Simulation summary

| formula | space group | system | theory | mean density of states in a window of roughly ±0.4 eV centred on EF [states/eV per atom] |
|---|---|---|---|---|
| YAu2Ga2 | I4/mmm, No. 139 | Au_i⁰ defect, 25 atoms/cell | DFT (PBEsol) | 0.379 |
| Mg7In | C2/m | neutral In vacancy, 32-atom cell | r2SCAN meta-GGA | 0.404 |
| La8Ru3Pt2 | P-1, No. 2 | Pt_La⁰ defect (site 2 of 4), 26 atoms/cell | r2SCAN+SOC | 0.620 |
| Pd3Sb2S2 | I2_13, No. 199 | B_i⁰ defect, 28 atoms/cell | DFT (PBEsol) | 0.358 |